Formula	Case	Theory	Remark	ΔE_TS vs. neutral site + H₂(g) [eV]
O vacancy in the near-interface region of SiO₂ on polar-face 4H-SiC	1.2 Å into the amorphous SiO2 from interface 2, the C face, (000-1), of 4H-SiC against SiO2, total charge 0, reaction: among the atoms of Si-Si + H2, a step that breaks H-H and forms Si-H and Si-H	r2SCAN	one path at one site in one model; a more direct path may be much lower; not checked against measurements	0.80
V_O near the a-ZrO₂/a-Al₂O₃ interface	0.6 Å into the amorphous ZrO2 from interface 1, total charge 0, reaction: the O vacancy + H2 → 2 H on its cations	RPBE	one path at one site in one model; the H2 is bound to the site; an end point may not be fully relaxed; more than one step, with one saddle converged; not checked against measurements	0.88